{"formula": "monoclinic Sr₅Ge₂N₆", "sg": "No. 15", "case": "C_N defect, 8f lattice site located at 0.22, 0.07, 0.44", "xc": "DFT-HSE06", "(-/0) level relative to the valence band maximum [eV]": 1.34, "(-/0) level's depth below the conduction band minimum [eV]": 1.17}
{"formula": "monoclinic Cu₂TiS₃", "sg": "No. 12", "case": "(40-1) slab, CuS-terminated, with S beneath", "xc": "DFT-r2SCAN", "outward displacement of the outermost Cu atoms relative to the slab centre [Å]": -0.22, "outward displacement of the outermost S atoms relative to the slab centre [Å]": 0.08}
{"formula": "hexagonal NaLi₂Ru₆O₁₂", "sg": "No. 174", "case": "(11-20) slab, NaLi₂-terminated, with O beneath and, on the other side, O-terminated, with O and O beneath", "xc": "DFT-r2SCAN", "surface energy averaged over both terminations [J/m2]": 1.53, "half the trace of the mean surface stress tensor (tensile positive) [N/m]": -0.8}
{"formula": "rhombohedral CrWF₆", "sg": "No. 148", "case": "(01-12) slab, F-terminated, with 2 F beneath", "xc": "r2SCAN+U", "surface energy [J/m2]": 0.72}